DFT results

r2SCAN+rVV10 run on (40-1) Tl₆Se₂S surface (C2/m, #12) (remark: perhaps lowered by a distortion) finished: surface energy = 0.30 J/m²